First-principles data

* tetragonal Al2AuCr (space group P4/mmm, no. 123): r2SCAN meta-GGA net magnetic moment μ 0.00 μ_B/atom
* monoclinic Pt3Y2Si (space group P2_1, no. 4): r2SCAN meta-GGA net magnetic moment μ 0.00 μ_B/atom
* cubic Mn2LiGe (space group Fm-3m, no. 225): r2SCAN meta-GGA net magnetic moment μ 0.00 μ_B/atom
* monoclinic Mo2ZrO8 (space group C2/m, no. 12): r²SCAN+rVV10 net magnetic moment μ 0.00 μ_B/atom
* rhombohedral Mg3Sb2As4 (space group R-3m, no. 166): r²SCAN+rVV10 net magnetic moment μ 0.00 μ_B/atom
* rhombohedral Al3CoO6 (space group R-3, no. 148): r2SCAN meta-GGA net magnetic moment μ 0.00 μ_B/atom
* monoclinic NbO5P (space group Cc, no. 9): r2SCAN meta-GGA net magnetic moment μ 0.00 μ_B/atom
* Ta2Mn3Ge (space group P63/mmc): r2SCAN meta-GGA net magnetic moment μ 0.00 μ_B/atom
* rhombohedral Y5AsP3 (space group R3m, no. 160): HSE06 hybrid DFT net magnetic moment μ 0.00 μ_B/atom
* monoclinic V2IrO7 (space group P2_1/c, no. 14): r²SCAN+rVV10 net magnetic moment μ 0.00 μ_B/atom
* hexagonal MnZrLuB6 (space group P6mm, no. 183): r2SCAN meta-GGA net magnetic moment μ 0.31 μ_B/atom
* monoclinic Fe3C4H6S3 (space group C2/m, no. 12): DFT (PBEsol) net magnetic moment μ 0.00 μ_B/atom
* MoCrB2 (space group I41md): r2SCAN meta-GGA net magnetic moment μ 0.00 μ_B/atom
* tetragonal CuSrO (space group P4/nmm, no. 129): r2SCAN meta-GGA (remark: the magnetic order is undecided) net magnetic moment μ 0.08 μ_B/atom
* trigonal W3SiN5 (space group P-3, no. 147): r²SCAN+rVV10 net magnetic moment μ 0.00 μ_B/atom
* VSi6C6HS2 (space group P3m1): r2SCAN meta-GGA (remark: the magnetic order is undecided) net magnetic moment μ 0.04 μ_B/atom
* monoclinic Be7Mg5As8 (space group P2_1/m, no. 11): r²SCAN+rVV10 net magnetic moment μ 0.00 μ_B/atom
* kröhnkite-type Na2Mn(SO4)2·2H2O: r²SCAN+U net magnetic moment μ 0.00 μ_B/atom
* trigonal Fe8Ni3TeO18 (space group P3, no. 143): r²SCAN+U (remark: the magnetic order is undecided) net magnetic moment μ 0.07 μ_B/atom
* orthorhombic Au2SbO3 (space group Pnn2, no. 34): r²SCAN+rVV10 net magnetic moment μ 0.00 μ_B/atom
* tetragonal NbGaCoO6 (space group P4_2nm, no. 102): r²SCAN+U net magnetic moment μ 0.00 μ_B/atom
* tetragonal GaZr2 (space group I4/mcm, no. 140): r2SCAN meta-GGA net magnetic moment μ 0.00 μ_B/atom
* Zn2MnWS6 (space group P-3): r²SCAN+rVV10 (remark: the magnetic order is undecided) net magnetic moment μ 0.08 μ_B/atom
* Ti3CrCo6Si2 (space group P3m1): r2SCAN meta-GGA net magnetic moment μ 0.55 μ_B/atom
* Y2MnNi3 (space group P-3m1): r2SCAN meta-GGA net magnetic moment μ 0.00 μ_B/atom
* monoclinic GdBaO (space group P2_1/c, no. 14): r2SCAN meta-GGA net magnetic moment μ 0.00 μ_B/atom
* triclinic Al2B (space group P-1, no. 2): r2SCAN meta-GGA net magnetic moment μ 0.00 μ_B/atom
* Cs3Cu2O5 (space group Cmcm): r²SCAN+U net magnetic moment μ 0.00 μ_B/atom
* hexagonal Ga2CoSe3 (space group P6_3/mmc, no. 194): r²SCAN+rVV10 net magnetic moment μ 0.00 μ_B/atom
* orthorhombic Y2TiO7 (space group P2_12_12_1, no. 19): r²SCAN+rVV10 net magnetic moment μ 0.00 μ_B/atom
* monoclinic Ti2CaTe5 (space group Cm, no. 8): r2SCAN meta-GGA (remark: the magnetic order is undecided) net magnetic moment μ 0.02 μ_B/atom
* tetragonal ZrSbAs (space group P4/mmm, no. 123): r²SCAN+rVV10 net magnetic moment μ 0.00 μ_B/atom